Fd-3m silicon (100)/Cmcm magnesium dititanate (001) by r²SCAN+rVV10 with HSE06 band edges => valence offset (film less substrate) 3.30 eV, conduction offset (film less substrate) -0.0352 eV